DFT results

Compound	Symmetry	System	Theory	Remark	Result
CoAl	Pm-3m	free-standing 0.2 nm thick (110) film, 1 atomic layer, 300 K, current along [1-10]	r2SCAN on rescaled PBEsol geometries	not checked against measurements	Sharvin conductance per width GSh/W at a Fermi-level offset of -0.2 eV 2.74 G₀/nm; Sharvin conductance per width GSh/W at a Fermi-level offset of -0.1 eV 2.81 G₀/nm; Sharvin conductance per width GSh/W at a Fermi-level offset of +0.1 eV 3.14 G₀/nm; Sharvin conductance per width GSh/W at a Fermi-level offset of +0.2 eV 3.71 G₀/nm
tungsten carbide	P-6m2, no. 187	free-standing (10-10) slab, 0.76 nm thick,, 6-atomic-layer slab, asymmetrically terminated, topmost layer C, 300 K, J ∥ [1-210]	RPBE on rescaled r2SCAN geometries	not checked against measurements; a lower magnetic state may have been missed; functionals differ widely on its moments	ballistic conductance normalised to width 11.1 G₀/nm; ballistic conductance per unit area 1.12 ×10¹⁵ S/m²; ballistic conductance per unit area normalised by its bulk value 4.09; ratio of electrical conductivity to that of the bulk for a common constant relaxation time 3.63